First-principles data

B27 titanium monosilicide, (100) facet, 9.7 Å slab / r2SCAN / γ_surf: 2.47 J/m^2